Computed values

## monoclinic potassium calcium neptunium selenide K2CaNpSe4 (P2/m)
r2SCAN+rVV10 results
calculated band gap: 1.02 eV

## Fe4Co8Ga3Si (R-3m)
r²SCAN results
calculated band gap: 0.00 eV